Simulation summary

hexagonal close-packed Zr, -3% biaxial strain in the (10-10) plane by EAM (force field) → lowest optical phonon at the zone centre (negative if imaginary) 79.32 cm⁻¹
ZrNbN2 [P4/mmm], +3.6% biaxial strain in the (001) plane by PBE → density of states within about 0.2 eV of the Fermi level 0.495 states/eV per atom, energy relative to the unstrained cell 50.47 meV/atom, mean in-plane stress, positive in tension 18.53 GPa